Relaxed structures from a DFT study of interstitial Be at the As core of the 90° Shockley partial in BAs (F-43m)

They can include metastable forms and reference structures, such as a clean host or a free molecule. Learned potentials proposed many of the starting structures, and made any amorphous part.

The defect in the dipole's cell (As288B288Be, charge +1, net moment 1 μB), relaxed in r2SCAN:
577
Lattice="16.5858 -16.6472 0.0114 18.557 16.6472 -0.0169 0 0 13.5337" pbc="T T T"
As 17.344 -14.21 0.022
B 19.252 -13.494 0.025
As 19.164 -11.424 0.015
B 15.276 -10.726 0.021
B 21.078 -10.704 0.011
As 9.274 -8.672 0.015
As 21.044 -8.652 0.007
As 15.213 -8.645 0.011
B 17.172 -7.962 0.012
As 17.184 -5.886 0.011
As 22.983 -5.926 0.001
B 24.923 -5.276 0.016
B 7.254 -5.17 0.01
B 13.265 -5.175 0.008
B 19.147 -5.201 0.008
As 24.951 -3.236 0.019
As 30.63 -3.213 0.009
As 7.191 -3.078 0.004
As 13.343 -3.087 0.009
As 19.225 -3.127 0.008
B 3.216 -2.431 0.026
B 15.357 -2.415 0.009
B 21.195 -2.448 -0.001
As 32.337 -0.389 -0.003
As 15.573 -0.34 0.022
B 30.387 0.261 0.005
B 0.996 0.35 0.036
B 17.557 0.351 0.004
As 17.79 2.423 0.008
As 6.496 2.487 0.006
As 12.064 2.553 0.023
B 25.812 3.012 0.018
B 19.78 3.117 0.005
B 31.94 3.123 0.015
B 14.001 3.177 0.008
As 25.831 5.13 0.008
As 14.076 5.227 0.007
As 19.885 5.192 0.006
B 16.019 5.903 0.005
B 21.868 5.876 0.007
As 10.253 7.977 -0.009
As 16.051 7.964 0.005
As 21.901 7.961 0.006
B 12.191 8.639 0.011
B 17.992 8.659 0.003
B 23.87 8.655 0.009
As 12.18 10.678 0.025
As 17.975 10.73 0.003
As 23.857 10.752 0.003
B 14.1 11.381 -0.001
B 19.912 11.43 0.002
As 19.84 13.506 0.003
B 15.937 14.171 0
B 26.878 -2.601 0.081
As 2.997 -0.341 0.067
B 6.746 0.393 0.078
As 27.068 -0.602 0.283
B 11.605 0.569 0.297
B 9.953 0.564 0.992
As 9.329 2.54 1.526
B 10.279 -5.124 1.65
As 10.305 -3.005 1.59
As 29.434 -0.521 1.645
B 7.368 5.967 1.642
As 14.471 -14.252 1.715
B 16.372 -13.487 1.717
As 16.26 -11.422 1.71
As 22.047 -11.397 1.693
B 12.258 -10.785 1.71
B 18.192 -10.724 1.708
As 12.237 -8.658 1.701
As 18.147 -8.654 1.703
As 23.935 -8.65 1.677
B 8.284 -7.962 1.71
B 14.221 -7.972 1.707
B 20.087 -7.96 1.7
B 25.877 -8.004 1.694
As 25.874 -5.977 1.701
As 14.23 -5.871 1.707
As 20.099 -5.897 1.7
As 8.288 -5.836 1.697
B 27.801 -5.314 1.743
B 16.216 -5.195 1.705
B 22.047 -5.22 1.694
As 22.111 -3.153 1.695
As 4.245 -3.104 1.719
As 16.295 -3.113 1.708
B 29.694 -2.553 1.709
B 24.062 -2.497 1.704
B 6.2 -2.366 1.73
B 12.388 -2.354 1.683
B 18.285 -2.427 1.7
As 18.474 -0.353 1.695
As 24.214 -0.411 1.676
B 20.472 0.34 1.672
B 33.243 0.306 1.696
B 14.695 0.365 1.725
As 14.899 2.44 1.702
As 20.736 2.409 1.691
As 3.649 2.453 1.709
B 28.847 2.957 1.71
B 16.861 3.126 1.701
B 22.773 3.076 1.691
B 5.524 3.195 1.689
B 11.179 3.306 1.684
Be 30.936 3.803 1.698
As 28.769 5.131 1.699
As 16.962 5.198 1.697
As 22.85 5.166 1.696
As 11.205 5.309 1.691
B 24.852 5.835 1.713
B 13.142 5.936 1.696
B 18.924 5.891 1.697
As 13.159 7.972 1.702
As 18.963 7.967 1.696
As 24.871 7.955 1.701
B 15.089 8.657 1.697
B 20.921 8.662 1.696
As 15.071 10.712 1.697
As 20.908 10.745 1.696
B 16.993 11.416 1.694
B 22.862 11.456 1.696
As 16.921 13.483 1.692
B 18.833 14.191 1.694
As 18.634 16.283 1.701
As 27.796 -3.285 1.774
As 12.729 -0.283 1.767
B 3.971 0.374 1.771
As 26.706 2.295 1.756
As 6.038 -0.267 1.869
B 26.177 0.266 1.878
As 9.847 -0.238 3.028
B 8.353 3.277 3.248
B 9.405 -2.299 3.291
B 23.3 0.296 3.35
B 30.343 0.273 3.34
As 8.335 5.299 3.312
As 17.349 -14.208 3.413
B 19.255 -13.488 3.409
As 19.164 -11.423 3.401
B 15.278 -10.728 3.399
B 21.081 -10.718 3.392
As 9.272 -8.675 3.401
As 21.045 -8.662 3.39
As 15.215 -8.648 3.4
B 11.245 -7.957 3.393
B 17.174 -7.964 3.396
B 22.975 -7.98 3.375
As 17.185 -5.889 3.394
As 22.976 -5.94 3.384
As 11.258 -5.831 3.368
B 24.917 -5.314 3.386
B 13.254 -5.16 3.399
B 19.147 -5.201 3.391
B 7.306 -5.109 3.399
As 24.932 -3.293 3.389
As 30.641 -3.208 3.404
As 13.31 -3.062 3.407
As 19.224 -3.13 3.389
As 7.298 -2.972 3.393
B 3.2 -2.435 3.403
B 15.341 -2.408 3.404
B 21.187 -2.446 3.384
As 21.347 -0.371 3.373
As 32.327 -0.388 3.384
As 2.98 -0.343 3.418
As 15.551 -0.334 3.441
B 1.005 0.352 3.398
B 11.79 0.395 3.442
B 17.559 0.352 3.41
As 29.951 2.331 3.421
As 17.794 2.424 3.393
As 23.706 2.356 3.409
As 12.027 2.481 3.372
As 6.473 2.556 3.395
B 13.976 3.142 3.391
B 19.786 3.116 3.386
B 31.94 3.119 3.384
As 25.829 5.123 3.431
As 14.063 5.208 3.387
As 19.89 5.194 3.386
B 27.822 5.847 3.423
B 16.011 5.891 3.388
B 21.875 5.88 3.386
B 10.254 5.969 3.376
As 10.254 7.993 3.385
As 16.046 7.955 3.387
As 21.91 7.971 3.386
B 12.196 8.64 3.397
B 17.988 8.654 3.388
B 23.885 8.674 3.389
As 12.188 10.673 3.411
As 17.972 10.725 3.386
As 23.884 10.786 3.384
B 14.104 11.385 3.395
B 19.908 11.425 3.386
As 19.832 13.5 3.385
B 15.945 14.173 3.386
As 13.32 -11.406 3.453
B 26.834 -2.599 3.482
B 25.809 3.002 3.468
As 26.566 -0.595 3.741
B 6.927 0.561 3.695
B 8.571 0.556 4.403
As 24.244 -0.556 4.931
As 9.191 2.521 4.927
As 10.292 -3.006 5.04
B 7.376 5.956 5.03
As 14.412 -14.224 5.11
B 16.338 -13.501 5.096
As 16.249 -11.429 5.103
As 22.044 -11.388 5.092
B 12.261 -10.736 5.119
B 18.184 -10.729 5.093
As 18.142 -8.66 5.09
As 23.941 -8.651 5.064
As 12.253 -8.643 5.086
B 8.281 -7.964 5.095
B 14.225 -7.956 5.09
B 20.082 -7.968 5.082
B 25.877 -7.985 5.085
As 25.875 -5.955 5.091
As 14.24 -5.868 5.085
As 20.091 -5.908 5.082
As 8.287 -5.842 5.087
B 27.812 -5.305 5.115
B 16.222 -5.192 5.086
B 22.035 -5.238 5.075
B 10.273 -5.127 5.067
As 27.801 -3.273 5.142
As 22.087 -3.188 5.075
As 4.225 -3.122 5.088
As 16.306 -3.115 5.086
B 24.028 -2.569 5.067
B 29.67 -2.511 5.085
B 6.159 -2.37 5.084
B 18.293 -2.426 5.082
B 12.338 -2.348 5.121
As 18.49 -0.351 5.091
As 29.512 -0.414 5.06
B 20.468 0.345 5.072
B 33.262 0.34 5.069
B 3.849 0.37 5.125
B 14.577 0.371 5.146
As 14.884 2.44 5.091
As 20.727 2.416 5.081
As 3.644 2.459 5.092
B 16.857 3.121 5.083
B 22.746 3.097 5.081
B 28.94 3.097 5.121
B 5.527 3.215 5.092
B 11.129 3.176 5.059
As 11.177 5.235 5.062
As 16.961 5.196 5.081
As 22.841 5.179 5.082
As 28.869 5.177 5.095
B 13.121 5.901 5.079
B 18.925 5.887 5.079
B 24.839 5.859 5.099
As 13.147 7.95 5.084
As 18.962 7.963 5.078
As 24.866 7.966 5.085
B 15.085 8.638 5.079
B 20.92 8.656 5.079
As 15.074 10.693 5.078
As 20.904 10.738 5.077
B 16.994 11.413 5.078
B 22.855 11.443 5.076
As 16.929 13.484 5.077
B 18.842 14.197 5.078
As 18.656 16.292 5.08
As 5.802 -0.287 5.175
As 12.497 -0.259 5.242
As 26.981 2.336 5.152
B 27.553 0.298 5.277
As 8.678 -0.267 6.406
B 9.136 -2.33 6.665
As 21.422 -0.377 6.73
B 23.466 0.3 6.696
B 30.421 0.299 6.732
As 23.745 2.368 6.742
B 8.349 3.256 6.661
As 8.326 5.283 6.716
As 17.336 -14.207 6.798
B 19.247 -13.493 6.792
As 13.292 -11.439 6.795
As 19.162 -11.422 6.786
B 15.243 -10.731 6.789
B 21.077 -10.701 6.778
As 9.277 -8.674 6.786
As 15.209 -8.65 6.784
As 21.047 -8.648 6.775
B 11.25 -7.958 6.774
B 17.167 -7.962 6.781
B 22.983 -7.963 6.758
As 11.271 -5.851 6.752
As 17.184 -5.886 6.78
As 22.991 -5.915 6.768
B 24.936 -5.259 6.782
B 7.254 -5.169 6.778
B 13.265 -5.173 6.776
B 19.147 -5.201 6.775
As 24.966 -3.209 6.788
As 30.645 -3.225 6.764
As 7.19 -3.077 6.771
As 13.343 -3.086 6.776
As 19.227 -3.127 6.775
B 3.217 -2.43 6.795
B 15.357 -2.414 6.776
B 21.198 -2.448 6.765
As 32.366 -0.377 6.762
As 3 -0.339 6.84
As 15.573 -0.34 6.79
B 1.005 0.353 6.813
B 6.745 0.393 6.846
B 17.558 0.351 6.772
As 17.791 2.423 6.776
As 29.998 2.37 6.794
As 6.495 2.487 6.774
As 12.064 2.552 6.79
B 25.817 3.013 6.792
B 19.781 3.117 6.772
B 31.933 3.132 6.783
B 14 3.177 6.775
As 25.84 5.131 6.778
As 14.076 5.227 6.774
As 19.885 5.192 6.773
B 10.252 5.947 6.75
B 16.019 5.903 6.772
B 21.868 5.875 6.775
B 27.829 5.852 6.779
As 10.253 7.977 6.757
As 16.051 7.963 6.773
As 21.901 7.961 6.773
B 12.192 8.637 6.777
B 17.992 8.659 6.771
B 23.87 8.656 6.777
As 12.184 10.675 6.791
As 17.976 10.729 6.771
As 23.857 10.752 6.771
B 14.106 11.373 6.763
B 19.913 11.431 6.771
As 19.841 13.507 6.773
B 15.945 14.177 6.764
B 26.91 -2.585 6.856
As 27.209 -0.589 7.129
B 11.605 0.569 7.064
B 9.953 0.563 7.759
As 29.482 -0.556 8.321
As 9.329 2.54 8.293
As 23.936 -8.649 8.444
B 10.279 -5.122 8.416
As 10.305 -3.004 8.357
B 12.388 -2.353 8.45
As 24.231 -0.408 8.441
B 20.482 0.34 8.437
B 7.368 5.968 8.409
As 14.415 -14.218 8.483
B 16.337 -13.498 8.485
As 16.244 -11.427 8.477
As 22.046 -11.397 8.46
B 12.249 -10.776 8.476
B 18.179 -10.728 8.475
As 12.237 -8.666 8.467
As 18.143 -8.657 8.47
B 8.284 -7.959 8.476
B 14.213 -7.965 8.474
B 20.085 -7.96 8.467
B 25.878 -8.003 8.46
As 25.875 -5.975 8.468
As 14.232 -5.871 8.473
As 20.099 -5.897 8.466
As 8.288 -5.835 8.464
B 27.806 -5.322 8.511
B 16.216 -5.192 8.472
B 22.048 -5.218 8.461
As 27.8 -3.297 8.549
As 22.113 -3.151 8.461
As 4.245 -3.103 8.488
As 16.296 -3.112 8.475
B 29.702 -2.581 8.463
B 24.066 -2.492 8.473
B 6.2 -2.365 8.498
B 18.286 -2.427 8.466
As 18.48 -0.353 8.46
As 12.73 -0.283 8.534
B 33.238 0.343 8.464
B 3.971 0.375 8.542
B 14.695 0.365 8.492
As 26.731 2.31 8.527
As 14.899 2.441 8.469
As 20.74 2.409 8.457
As 3.644 2.453 8.478
B 28.86 2.983 8.471
B 16.861 3.126 8.468
B 22.777 3.074 8.457
B 5.521 3.195 8.456
B 11.179 3.305 8.451
As 28.823 5.12 8.462
As 16.963 5.198 8.464
As 22.852 5.165 8.462
As 11.206 5.308 8.458
B 24.852 5.835 8.478
B 13.143 5.935 8.463
B 18.924 5.891 8.464
As 13.159 7.971 8.469
As 18.963 7.967 8.463
As 24.872 7.956 8.467
B 15.089 8.657 8.464
B 20.921 8.663 8.463
As 15.072 10.712 8.465
As 20.908 10.746 8.464
B 16.993 11.418 8.462
B 22.862 11.456 8.464
As 16.92 13.485 8.459
B 18.831 14.198 8.462
As 18.623 16.289 8.473
As 6.038 -0.266 8.638
B 26.196 0.279 8.653
As 9.847 -0.238 9.795
B 8.352 3.277 10.015
B 22.973 -7.98 10.142
B 11.244 -7.948 10.149
As 11.257 -5.83 10.136
B 9.406 -2.299 10.058
As 21.355 -0.371 10.141
As 32.277 -0.385 10.121
B 23.314 0.296 10.122
B 30.238 0.302 10.101
As 29.962 2.376 10.139
As 12.027 2.481 10.138
B 31.916 3.12 10.147
As 8.334 5.298 10.079
B 10.253 5.968 10.142
B 15.936 14.179 10.15
As 17.335 -14.207 10.175
B 19.245 -13.49 10.178
As 13.285 -11.447 10.157
As 19.159 -11.425 10.165
B 15.239 -10.738 10.165
B 21.078 -10.719 10.158
As 9.274 -8.677 10.163
As 15.208 -8.657 10.161
As 21.043 -8.664 10.156
B 17.166 -7.967 10.161
As 17.184 -5.891 10.16
As 22.975 -5.941 10.151
B 24.915 -5.315 10.153
B 13.253 -5.158 10.165
B 19.145 -5.202 10.157
B 7.306 -5.109 10.165
As 24.929 -3.295 10.158
As 30.636 -3.207 10.179
As 13.311 -3.062 10.174
As 19.225 -3.13 10.155
As 7.298 -2.972 10.161
B 26.83 -2.595 10.248
B 3.198 -2.434 10.171
B 15.341 -2.407 10.171
B 21.189 -2.446 10.151
As 2.975 -0.342 10.188
As 15.552 -0.333 10.206
B 0.996 0.354 10.167
B 11.79 0.395 10.209
B 17.561 0.352 10.175
As 17.795 2.424 10.159
As 23.71 2.358 10.178
As 6.473 2.556 10.162
B 25.804 3.008 10.227
B 13.976 3.142 10.157
B 19.787 3.116 10.151
As 25.834 5.127 10.192
As 14.063 5.208 10.155
As 19.89 5.194 10.152
B 27.827 5.845 10.153
B 16.011 5.891 10.155
B 21.875 5.879 10.152
As 10.253 7.992 10.152
As 16.045 7.956 10.155
As 21.91 7.971 10.152
B 12.195 8.637 10.164
B 17.987 8.654 10.155
B 23.885 8.674 10.155
As 12.187 10.669 10.182
As 17.97 10.726 10.154
As 23.885 10.785 10.151
B 14.1 11.385 10.163
B 19.906 11.426 10.153
As 19.829 13.501 10.152
As 26.524 -0.588 10.502
B 6.928 0.561 10.462
B 8.572 0.556 11.17
As 24.239 -0.562 11.722
As 9.191 2.521 11.693
As 14.399 -14.226 11.85
B 12.258 -10.739 11.829
As 23.939 -8.654 11.83
As 12.251 -8.644 11.841
B 14.224 -7.957 11.85
B 20.079 -7.971 11.848
As 14.24 -5.869 11.85
As 20.089 -5.91 11.848
B 22.032 -5.241 11.842
B 10.273 -5.127 11.833
As 22.083 -3.19 11.842
As 10.293 -3.006 11.809
B 24.024 -2.576 11.838
B 18.293 -2.426 11.848
As 29.457 -0.414 11.84
B 20.468 0.345 11.837
B 33.215 0.337 11.833
As 20.726 2.416 11.848
B 16.857 3.121 11.849
B 22.744 3.097 11.846
B 28.928 3.096 11.838
B 11.13 3.176 11.825
As 11.177 5.235 11.829
As 16.961 5.196 11.847
As 22.841 5.179 11.848
As 28.865 5.176 11.839
B 13.121 5.9 11.846
B 18.925 5.887 11.845
B 7.375 5.954 11.796
As 18.962 7.963 11.845
B 15.083 8.641 11.846
B 20.92 8.655 11.845
As 15.07 10.697 11.848
As 20.904 10.737 11.843
B 16.99 11.415 11.845
B 22.855 11.443 11.842
As 16.921 13.487 11.843
B 18.835 14.197 11.845
As 18.631 16.289 11.837
B 16.331 -13.504 11.87
As 16.245 -11.432 11.852
As 22.043 -11.39 11.857
B 18.18 -10.732 11.858
As 18.14 -8.662 11.853
B 8.282 -7.965 11.854
B 25.875 -7.989 11.851
As 25.871 -5.96 11.859
As 8.288 -5.842 11.853
B 27.806 -5.307 11.881
B 16.222 -5.193 11.851
As 27.788 -3.277 11.91
As 4.225 -3.123 11.853
As 16.306 -3.116 11.852
B 29.653 -2.507 11.862
B 6.159 -2.37 11.85
B 12.339 -2.348 11.887
As 18.49 -0.351 11.856
As 5.802 -0.288 11.941
B 3.85 0.37 11.89
B 14.577 0.371 11.912
As 26.967 2.34 11.911
As 14.884 2.44 11.857
As 3.644 2.459 11.856
B 5.526 3.214 11.859
B 24.838 5.86 11.859
As 13.146 7.95 11.852
As 24.866 7.966 11.85
As 12.498 -0.259 12.009
B 27.498 0.3 12.039
As 8.678 -0.267 13.173
B 9.136 -2.329 13.432
B 8.35 3.256 13.427
As 13.318 -11.404 13.501
B 11.25 -7.968 13.531
B 22.978 -7.969 13.525
As 11.272 -5.853 13.52
As 21.411 -0.376 13.5
B 23.445 0.301 13.47
As 29.956 2.326 13.519
As 23.734 2.366 13.511
As 8.326 5.283 13.483
B 10.252 5.947 13.517
B 27.822 5.852 13.513
